Simulation summary

| formula | case | theory | remark | result |
|---|---|---|---|---|
| α-cristobalite SiO2(101) with 4.9 single silanols per nm² | N atom (in C7H20HfN3; bonded to 2 C and Hf; one of 2 alike) of the adsorbed product of the step O-Hf(NEtMe)3* + MeNH2 → O-Hf(NHMe)(NEtMe)2* + HNEtMe (earlier: Hf(NEtMe)4 binds at O-H and loses NEtMe as HNEtMe), coverage 0.61 per nm² | PBEsol ΔSCF on r²SCAN+rVV10 geometries | its lab check passed, but had no case like this; the product may have lower forms | N 1s BE (vs. E_vac of the adsorbate-free surface, one-point calibration to experiment) 402.99 eV |
| (0001) surface of β-Si3N4 with NH2 and NH coverages of 6.0 and 6.0 nm⁻² | surface N atom (bonded to 2 H and Si, and to Al of the adsorbate; donating an H bond to N; level with the adsorbate-free surface's top heavy atom) beside intact adsorbed AlEt3, surface coverage 0.67 nm⁻² | PBEsol ΔSCF on r²SCAN+rVV10 geometries | its lab check passed, but had no case like this | N 1s BE (vs. E_vac of the adsorbate-free surface, one-point calibration to experiment) 402.61 eV; XPS chemical shift of N 1s from the substrate component 2.06 eV |